Formula  Case  Theory  Weight of Cr-centered 3d orbitals in the relaxed anion's excess-electron orbital [%]  Weight of O-centered 2p orbitals in the relaxed anion's excess-electron orbital [%]  Weight of C-centered 2p orbitals in the relaxed anion's excess-electron orbital [%]  Root-mean-square (RMS) radius of the orbital occupied by the extra electron in the geometry-optimized anion [Å]
gaseous CrO2Et2  name: diethyldioxochromium  ωB97M-V//ωB97X-D3(BJ)  75  15  4  1.2